Simulation summary

According to r2SCAN+U, V3Ni2BiAg2O12 (space group I41/acd) has a formation energy per atom of -1.74 eV per atom.